Simulation summary

PET-OMAD-S (machine-learned potential) run on Rh2Mg2Sn (space group P-3m1) finished: lowest optical-branch frequency at the BZ center (negative for an imaginary mode) = 105.6 1/cm
GGA-PBEsol run on CuCNS (space group P63mc), -1.6% uniaxial strain along [1-100] finished: lowest optical-branch frequency at the BZ center (negative for an imaginary mode) = 17.83 1/cm, mean high-frequency relative permittivity = 5.012, static refractive index n(0) averaged over directions = 2.239